1. Rh(111) with no preadsorbed species, band of the in-plane vibration of H bonded to three Rh (the lower in wavenumber of 2 such; one mode per cell) at the reacting site before the step NMe2* + H* → HNMe2 (earlier: HNMe2 dissociates at a bond to H), slab model with a cell area of 1.0 nm²: r2SCAN+rVV10 (remark: not checked against measurements) per-cell infrared absorption intensity for light polarized normal to the surface 0.0 km/mol
2. bare CoSi2(111), ending in a Si-Co-Si trilayer, surface Co atom (bonded to 7 Si, and to I of the adsorbate; 0.5 Å below the adsorbate-free surface's top heavy atom) beside reacted HfI4 (split into HfI3 (on Co and Si) and I (on Co and Si)), coverage 0.91 per nm²: r2SCAN on r2SCAN+rVV10 geometries (remark: other products may be lower) Bader charge on Co in the ground state -0.89 e, Bader charge of Co with the core hole (hole charge included) -0.63 e
3. H2O* dissociation to OH* + H* on F/Mo(321) with 10.8 F atoms/nm², periodic surface cell of 1.11 square nanometres: harmonic transition-state theory on optB88-vdW//rev-vdW-DF2 (remark: the same calculation in rev-vdW-DF2 missed its lab check on clean surfaces' barriers; the barrier may be too high, as the path starts above the reactants' lowest state; the layer rearranges into a higher form than its reference, and a lower one may exist) log10 of the forward rate constant in s⁻¹ at 200 °C 4.7, log10 of the forward rate constant in s⁻¹ at 300 °C 6.0, log10 of the forward rate constant in s⁻¹ at 400 °C 6.9, common logarithm of the rate constant of the back reaction in s⁻¹ per site, at 300 °C and unit coverages 0.0, common logarithm of the reaction probability per surface collision from the gas phase at 300 °C, layer blocking not included -5.4
4. [Ti(C6H5O)(OH)(H2O)4]²⁺ complex in water, octahedral, singlet, ligand bound by 1 phenolic O; ligand, in any protonation state: phenolate: ωB97M-V/SMD//B3LYP-D4 with no outer waters IAO charge on Ti 1.53 e, intrinsic atomic orbital charge on the phenolate ligand -0.20 e, average IAO charge per water ligand 0.23 e, IAO charge on the hydroxide ligand -0.24 e, intrinsic atomic orbital (IAO) charge of the most positive hydrogen 0.457 e
5. amorphous 1:4:1 indium-gallium-zinc oxide, Ga atom (with a share of the trapped electrons; neighbours O at 1.86, 1.94 and 2.00 Å; nearest metal Ga at 2.49 Å; 2.25 Å from the defect) at an O vacancy (charge 0; the missing O was bonded to 3 Ga; nearest metals Ga at 2.2 Å, Ga at 2.3 Å, Ga at 2.3 Å, Zn at 2.8 Å and Ga at 3.1 Å): r2SCAN (remark: such values missed their lab check; a learned potential made the glass; includes a lasting rearrangement of the glass) ⁷¹Ga QCC (C_Q) -21.8 MHz, η (EFG) 0.66
6. Si3N4 (amorphous, surface NH2: 4.3 nm⁻², surface NH: 4.3 nm⁻²), band of the antisymmetric Si-N stretch of N bonded to Hf and three Si (the lower in wavenumber of 2 such; one mode per cell) at the reacting site after the step N-H* + HfCl4 → N-HfCl3* + HCl, slab model with a cell area of 1.2 nm²: rev-vdW-DF2 (remark: such values missed their lab check in r2SCAN+rVV10; one small patch, and a learned potential made the glass; the product may have lower forms) ν̃_harm 798 cm-1
7. amorphous 2:3:1 indium-gallium-zinc oxide, Ga atom (bonded to 4 O; 2.54 Å from the defect) at interstitial H (charge +1; as a hydroxyl; nearest metals Ga at 2.5 Å, In at 2.6 Å, Ga at 2.7 Å, In at 2.9 Å and Ga at 2.9 Å): HSE06 on r2SCAN geometries (remark: such values missed their lab check; a learned potential made the glass) ⁷¹Ga QCC (C_Q) 17.3 MHz
8. bare (110)-oriented tungsten surface, C atom (bonded to 2 H and 2 C; C-C 1.51 to 1.52 Å) of intact adsorbed BuSH, at a coverage of 0.88/nm²: r2SCAN ΔSCF on r2SCAN+rVV10 geometries (remark: its lab check passed, but had no case like this; at best metastable, as a reacted form is lower) C 1s BE (vs. EF, one-point calibration to experiment) 284.91 eV
9. amorphous oxide of In and Zn in the atomic ratio 5:1, H atom (neighbours In at 1.80 Å (which has 4 O), In at 2.04 Å (5 O); nearest O at 2.51 and 2.78 Å) at an O vacancy holding two H (charge 0; as two H on metals; the missing O was bonded to 2 In and 1 Zn; nearest metals Zn at 2.0 Å, In at 2.2 Å, In at 2.5 Å, Zn at 2.7 Å and In at 3.5 Å): r2SCAN (remark: such values missed their lab check, which had only other elements; a learned potential made the glass; includes a lasting rearrangement of the glass) ²H quadrupolar coupling constant (C_Q) 0.074 MHz, η (EFG) 0.05
10. bare TiN(100), surface Ti atom (bonded to 5 N, and to C of the adsorbate; 0.1 Å above the adsorbate-free surface's top heavy atom) beside intact adsorbed HCHO, coverage 0.86 per nm²: PBEsol ΔSCF on r2SCAN+rVV10 geometries (remark: its lab check passed, but had no case like this; its calibration, in a metal, may not carry over) Ti 2p3/2 BE (vs. EF, one-point calibration to experiment) 454.92 eV
11. carbon on the oxygen site with added hydrogen near the interface of a-Al2O3 on a-InGaZn4O7, d_int = 0.3 Å (in a-Al2O3, from interface #1): HISS (remark: one site in one model; one charge is only metastable; the same calculation in HSE06 missed its lab check) (+1/0) charge transition level above the VBM of amorphous InGaZn4O7 3.41 eV
12. SiO2 film on the Si(111) substrate, O atom (bonded to 2 Si at 1.62 to 1.64 Å with an angle of 140°; 2.6 Å from the defect's centre; 5.1 Å into the amorphous SiO2 from the other interface) at an O vacancy (charge 0; 5.6 Å into the amorphous SiO2 from the interface) in a stack: r2SCAN ΔSCF on HSE06 geometries (remark: atoms' shifts narrowly missed their lab check; one small model of the interface) O 1s core-electron binding energy shift (ΔCEBE), zeroed at the interior average of the amorphous SiO2 film without the defect -0.56 eV
13. sapphire (aluminum(III) oxide), Zr-F pair (Zr_Al–F_O), charge -1, spin 1/2, about C1 symmetry, nucleus: Al with 5 O at 1.89 to 2.05 Å, 3.06 Å from the atom with the most spin: HSE06 (remark: the isotropic part lacks core polarization) ²⁷Al isotropic hyperfine coupling constant -37.2 MHz, ²⁷Al dipolar hyperfine coupling b (A∥ = a_iso + 2b) 2.72 MHz
14. [Ru(C4H3O6)(OH)(H2O)2](aq), octahedral, triplet, ligand bound by 1 alcohol O and 2 carboxyl O, protonated at alcohol O; ligand, in any protonation state: L-tartrate: B3LYP-D4/C-PCM with no outer waters distance from the most positive H to its bonded O atom 0.974 Å, vibrational zero-point energy 382.5 kJ mol⁻¹, coordination number of Ru 6
15. low-density amorphous InGaZnO4 (5.24 g/cm³), Ga atom (bonded to 4 O; 3.86 Å from the defect) at an O vacancy (charge 0; the missing O was bonded to 2 Ga and 1 Zn; nearest metals Ga at 1.3 Å, Ga at 1.5 Å, Zn at 3.1 Å, Ga at 3.9 Å and In at 3.9 Å): LAK on r2SCAN geometries (remark: such values missed their lab check; a learned potential made the glass) ⁷¹Ga QCC (C_Q) -8.0 MHz
16. amorphous In-Zn oxide (In:Zn = 2:1), defect-free, quenched sample 6: LAK ΔSCF on r2SCAN geometries (remark: such values missed their lab check; a learned potential made the glass) change in the average core-level separation Eb(O 1s) − Eb(In 3d) compared with the In2O3 crystal -0.12 eV, change in the average core-level separation Eb(O 1s) − Eb(Zn 2p) compared with the ZnO crystal -0.48 eV
17. a bilayer of SnSSe (S-Sn-Se from the bottom) on PtSe2 in AbC AbC stacking, sites lettered from the bottom, anions in capitals, strained to a common lattice: optB86b-vdW (remark: not checked against measurements; sensitive to the choice of valence shells) interlayer separation measured between the facing planes of atoms 2.706 Å
18. elementary step SiH2I2* → SiH2I* + I* on TaSi2(10-12) (Si termination) with N(CH3)2 pre-adsorbed at 3.9 per nm², periodic surface cell of 1.53 square nanometres: harmonic transition-state theory on rev-vdW-DF2 (remark: this method missed its lab check on clean surfaces' barriers; an adsorbed state may be short-lived; it may split as it lands; the layer rearranges into a higher form than its reference, and a lower one may exist; only an estimate, as no saddle converged) log10 of the forward rate constant in s⁻¹ at 200 °C 3.8, log10 of the forward rate constant in s⁻¹ at 300 °C 5.2, log10 of the forward rate constant in s⁻¹ at 400 °C 6.2
19. β-Ga2O3 [C2/m], vanadium (V, which isn't a vacancy) on Ga's site, charge 0, spin 1, on the Ga site with 6 O at a mean 2.00 Å, about Cs symmetry, nucleus: Ga with 6 O at 1.94 to 2.08 Å, 3.11 Å from the atom with the most spin, mean of 2 alike: r2SCAN on HSE06 geometries (remark: the isotropic part lacks core polarization; in a test radical the isotropic part was over 25% off the all-electron value) gallium-69 contact hyperfine constant 25.6 MHz, ⁶⁹Ga anisotropic hyperfine parameter b (A∥ = a + 2b) 0.77 MHz
20. O vacancy near the interface of m-ZrO2(001) on a-SiO2, 0.8 Å into monoclinic ZrO2 from interface 2, site bonded to 2 Zr: r2SCAN (remark: one site in one model; the same calculation in HSE06 missed its lab check) effective correlation energy U for defect charge q = +1 0.69 eV, effective correlation energy U for defect charge q = 0 0.56 eV
21. interstitial H near the interface of orthorhombic Hf0.5Zr0.5O2(100) on amorphous Al2O3, 2.1 Å into the amorphous Al2O3 from interface 2, bonded to 1 O at charge +1, bonded to 1 Al at charge -1: r2SCAN (remark: one site in one model; a metastable level in HSE06; the same calculation in HSE06 missed its lab check) trap energy above the o-Hf0.5Zr0.5O2 valence band maximum, 0/-1 transition 1.46 eV
22. amorphous oxide of In and Zn in the atomic ratio 1:2, In atom (bonded to 6 O at 2.10 to 2.51 Å), non-defective cell, melt-quench realization 6: r2SCAN with semicore states (remark: such values missed their lab check, which had only other elements; a learned potential made the glass; the sign means little, as η is near 1) C_Q(¹¹⁵In) -245 MHz
23. anatase TiO2 with 1 S for O in 16 formula units, stress-free, space group Pm, the ideal anatase cell's axes a ≤ b: LDA (remark: the same calculation in r2SCAN+rVV10 missed its lab check; functionals give different space groups; the cell is polar, so this may be a frozen ferroelectric's response) soft phonon frequency for polarization along a 247 cm-1, polar soft-mode frequency ωSM along b 54 cm-1, soft-mode wavenumber along c 343 cm-1, soft-mode fraction of the ionic dielectric constant along a 0.14, soft-mode dielectric strength normalised to the sum over all polar phonons (E ∥ b) 0.23, Δε_soft/ε_ion along c 0.66
24. 2H-MoS2 [P63/mmc], Ti on Mo's site, net spin 0 μB at charge 0 and 1 μB at charge -1: r2SCAN mass-weighted structural difference ΔQ = (Σ mi ΔR_i²)^½ between charge states 0 and -1 0.24 amu^½ Å, maximum atomic displacement between charge states 0 and -1 0.01 Å